Simulation summary

Within HSE06, Ga5O6(BO3) in Cmc21 is found to have a calculated VBM–CBM gap of 5.13 eV.

Al35NbN36 in P3m1 was studied in HSE06, where its calculated VBM–CBM gap equals 2.26 eV.

Within r²SCAN+rVV10, Nb2NSe2 in R-3m is found to have a calculated VBM–CBM gap of 0.00 eV.

Within r²SCAN+rVV10, BaAc2GeSe2 in Pmmn is found to have a calculated VBM–CBM gap of 0.00 eV.

Within HSE06, LiGaTe2 in P41212 is found to have a calculated VBM–CBM gap of 2.15 eV. When LiGaTe2 (chalcopyrite, I-42d) is measured, the band gap is 2.41 eV (single crystal, 298 K).

Within HSE06, (AsH3)(H2S)7(As4S4)4 in P1 is found to have a calculated VBM–CBM gap of 2.77 eV.

Rb9Ca5GaBr10F10 in I4 was studied in r²SCAN+rVV10, where its calculated VBM–CBM gap equals 4.32 eV.

HfZrAuGe3Te in P4/nmm (spin polarisation off) was studied in r²SCAN+rVV10, where its calculated VBM–CBM gap equals 0.00 eV.

Within r²SCAN+rVV10, Ba3La2Bi3 in P63/mcm is found to have a calculated VBM–CBM gap of 0.00 eV.

Sc4AlN3 in Pmmn was studied in r2SCAN, where its calculated VBM–CBM gap equals 0.00 eV.

Within r2SCAN, Cu7Ga8 in Pm-3m is found to have a calculated VBM–CBM gap of 0.00 eV.

Within G0W0 with spin-orbit coupling, CdBeTe2 in I-42d is found to have a calculated VBM–CBM gap of 2.75 eV.

Within HSE06, HfTa9O25 in P-1 is found to have a calculated VBM–CBM gap of 0.00 eV.

MgAlGeN3 in Cc was studied in HSE06, where its calculated VBM–CBM gap equals 4.55 eV.

Ca2CdO3 in Cmcm was studied in HSE06, where its calculated VBM–CBM gap equals 3.07 eV.

Within r²SCAN+U, K2CuNiO4 in Pmn21 is found to have a calculated VBM–CBM gap of 1.26 eV.

Within HSE06, EuAg3MgIr3(SO4)8 in C2/m is found to have a calculated VBM–CBM gap of 1.81 eV.

Mo2Zn3Ga in P4132 was studied in r2SCAN, where its calculated VBM–CBM gap equals 0.00 eV.

Pr3Fe2Sb6 in P2/c was studied in r2SCAN (remark: 4f levels left out), where its calculated VBM–CBM gap equals 0.00 eV.

Within r2SCAN, ordered ScHf0.75Zr0.25Fe4 in R3m is found to have a calculated VBM–CBM gap of 0.00 eV.

Li4(BH4)(NH2)3 in I213 was studied in HSE06, where its calculated VBM–CBM gap equals 5.23 eV.

Within PBEsol, CsBa6TiRu4O18 in P-3m1 is found to have a calculated VBM–CBM gap of 0.00 eV.

Within HSE06, MnTiN2 in Pna21 is found to have a calculated VBM–CBM gap of 2.73 eV.

Within r²SCAN+rVV10, GeOsSe in Pmn21 is found to have a calculated VBM–CBM gap of 0.81 eV.